DFT results

## BaMg2Pb2 (space group P4/nmm)
GGA-PBEsol results
remark: doubtful
electronic density of states near the Fermi level (within about 0.2 eV): 0.235 states/eV per atom

## I2 Mo1 P2 W1 (space group P6̄m2, no. 187)
WC results
electronic density of states near the Fermi level (within about 0.2 eV): 0.644 states/eV per atom

## Cd2 S1 Se1 (space group Pmmn, no. 59), at 1.5 gigapascals
PBE+rVV10L results
remark: doubtful
electronic density of states near the Fermi level (within about 0.2 eV): 0.094 states/eV per atom

## LiLaBi2 (space group P4/nmm), +0.75% uniaxial strain along [110]
rSCAN results
remark: doubtful
electronic density of states near the Fermi level (within about 0.2 eV): 0.239 states/eV per atom